| Compound | Case | Theory | Remark | ⟨ICOHP⟩ of F–In bonds, added F bound to 1 In [eV] | Mean BO(F–In) by ICOBI, added F bonded to 1 In |
|---|---|---|---|---|---|
| F-terminated bixbyite In2O3(111) (fluorinated, 3.4 bridging F nm⁻²) with an additional 4.5 HF nm⁻² adsorbed | 1.78 nm² surface cell | r²SCAN+rVV10 | a rebuilt layer, which a real surface needn't reach; from a provisional projection | -4.83 | 0.48 |